Compound	Space group	System	Functional	Remark	Formation energy from the elements [eV per atom]
Cs2MnP2O7	Cc, monoclinic	-	PBE+U	-	-2.64
ordered Ta0.5Nb0.5N	P3m1, trigonal	-	SCAN	doubtful: it includes the strain energy of another functional's geometry	-0.90
Gd4Ir3Ge8	Pmm2, orthorhombic	-	PBE+U	-	-0.68
GaInAsSb	R3m, rhombohedral	-	PET-OMat-S (machine-learned potential)	-	-0.12
GaBi	P63/mmc, hexagonal	-	LDA	-	0.12
SnSi2Se6	C2, monoclinic	-	MACE-MPA-0+D3(BJ) (machine-learned potential)	doubtful: it relaxed to a cell whose proportions differ from the given one's by over 8%	-0.33
InGaAlN3	Cm, monoclinic	Cm order with 57% unlike pairs	MACE-MPA-0 (machine-learned potential)	-	-0.62
NdCrB4	Pbam	-	PBE	-	-0.53